DFT results

DFT-r2SCAN predicts that V3S5 in P-1 has an electrons per atom (filled shells, V 3d) of 3.7, a band centre from the Fermi level (filled shells, V 3d) of -2.50 eV, an electrons per atom (filled shells, S 3p) of 4.6 and a band centre from the Fermi level (filled shells, S 3p) of -3.58 eV.

r2SCAN+U predicts that NpIn2HgCl6 in R3 has an electrons per atom (filled shells, Hg 5d) of 10, a band centre from the valence band top (filled shells, Hg 5d) of -4.37 eV, an electrons per atom (filled shells, In 5s) of 1.9, a band centre from the valence band top (filled shells, In 5s) of -2.06 eV, an electrons per atom (filled shells, In 5p) of 0.7 and an electrons per atom (filled shells, Np 6d) of 2.1.

r2SCAN+rVV10 gives TiAg4Se4 in I-42m an electrons per atom (filled shells, Ag 4d) of 9.8, a band centre from the valence band top (filled shells, Ag 4d) of -3.74 eV, an electrons per atom (filled shells, Ti 3d) of 2.8, a band centre from the valence band top (filled shells, Ti 3d) of -2.43 eV, an electrons per atom (filled shells, Se 4p) of 4.8 and a band centre from the valence band top (filled shells, Se 4p) of -3.07 eV.

DFT-r2SCAN predicts that HfCe2Ca3P6 in C2/m has an electrons per atom (filled shells, Ce 5d) of 2.3, an electrons per atom (filled shells, Ce 4f) of 1.0, a band centre from the valence band top (filled shells, Ce 4f) of -0.67 eV, an electrons per atom (filled shells, Hf 5d) of 2.7, an electrons per atom (filled shells, P 3p) of 4.1 and a band centre from the valence band top (filled shells, P 3p) of -1.61 eV.

r2SCAN+rVV10 gives HgC10N2H8Br2 in Cmmm an electrons per atom (filled shells, C 2p) of 2.7, a band centre from the valence band top (filled shells, C 2p) of -5.34 eV, an electrons per atom (filled shells, Br 4p) of 5.7 and a band centre from the valence band top (filled shells, Br 4p) of -1.17 eV.

DFT-r2SCAN gives ZnNa2O2 in P21/c an electrons per atom (filled shells, Zn 3d) of 9.9, a band centre from the valence band top (filled shells, Zn 3d) of -4.71 eV, an electrons per atom (filled shells, O 2p) of 5.4 and a band centre from the valence band top (filled shells, O 2p) of -1.70 eV.

DFT-r2SCAN gives Ni7AlSb2P2 in I4/mmm an electrons per atom (filled shells, Sb 5p) of 3.3, a band centre from the Fermi level (filled shells, Sb 5p) of -3.81 eV, an electrons per atom (filled shells, P 3p) of 3.7 and a band centre from the Fermi level (filled shells, P 3p) of -4.13 eV.

DFT-r2SCAN predicts that Bi2ZnO6 in P42/mnm has an electrons per atom (filled shells, O 2p) of 5.0 and a band centre from the Fermi level (filled shells, O 2p) of -2.22 eV.

DFT-r2SCAN predicts that Ga2PtLi2 in R-3m has an electrons per atom (filled shells, Pt 5d) of 9.0, a band centre from the Fermi level (filled shells, Pt 5d) of -3.74 eV, an electrons per atom (filled shells, Ga 4s) of 1.2, a band centre from the Fermi level (filled shells, Ga 4s) of -6.69 eV, an electrons per atom (filled shells, Ga 4p) of 2.4 and a band centre from the Fermi level (filled shells, Ga 4p) of -3.34 eV.

DFT-r2SCAN predicts that Al3CoSc3Ge2 in P-62m has an electrons per atom (filled shells, Sc 3d) of 1.9, a band centre from the Fermi level (filled shells, Sc 3d) of -2.33 eV, an electrons per atom (filled shells, Co 3d) of 8.0, a band centre from the Fermi level (filled shells, Co 3d) of -1.91 eV, an electrons per atom (filled shells, Al 3p) of 2.3 and a band centre from the Fermi level (filled shells, Al 3p) of -3.87 eV.

r2SCAN+rVV10 gives HfNaRbCl6 in P-31c an electrons per atom (filled shells, Rb 4p) of 6.0, a band centre from the valence band top (filled shells, Rb 4p) of -8.09 eV, an electrons per atom (filled shells, Hf 5d) of 2.4, an electrons per atom (filled shells, Cl 3p) of 5.5 and a band centre from the valence band top (filled shells, Cl 3p) of -1.07 eV.

r2SCAN+U gives WCoBaO6 in C2 an electrons per atom (filled shells, Ba 5p) of 5.9, a band centre from the valence band top (filled shells, Ba 5p) of -10.12 eV, an electrons per atom (filled shells, Co 3d) of 6.9, a band centre from the valence band top (filled shells, Co 3d) of -3.22 eV, an electrons per atom (filled shells, W 5d) of 2.9 and a band centre from the valence band top (filled shells, W 5d) of -4.13 eV.